When calcium lanthanum indium oxide (CaLa2InO) (space group P4/mmm) is calculated with r²SCAN+rVV10, the zz component of the O electric-field-gradient tensor in its principal axis system is 1.76 ×10²¹ V/m², the O quadrupolar asymmetry parameter η_Q is 0.00, the O NQCC (absolute value) is 1.09 MHz and the highest O NQR frequency is 0.327 MHz.